Simulation summary

compound, symmetry, theory, ε′(633 nm), imaginary part of the dielectric function at 633 nm
intermetallic LaAlBi₂, #191, r2SCAN+rVV10, -1.3, 19
ordered Ba₀.₅Sr₀.₅NbO₃, #123, r2SCAN, -1.3, 0.30